Within r2SCAN+rVV10, In2SiTe in I-42d is found to have an atomic volume of 31 Å3/atom.

Within r²SCAN, MgRhZn2 in I4/mmm, tetragonal is found to have an electronic density of states at the Fermi level N(E_F) of 0.35 per eV per atom.

H2Si2O3 in R-3, rhombohedral was studied in r2SCAN+rVV10 shifted to the HSE06 gap, where its long-wavelength refractive index equals 1.54, its high-frequency relative permittivity equals 2.36, its n(589 nm) equals 1.55, its long-wavelength birefringence equals 0.001, its birefringence Δn at 589 nm equals 0.001 and its Abbe number equals 71.

Within HSE, Cs2Sr3I8 in C2/m, monoclinic is found to have a calculated E_g (direct) of 5.08 eV, a calculated E_g (with SOC) of 4.77 eV and a calculated spin-orbit-corrected direct band-gap energy of 4.77 eV.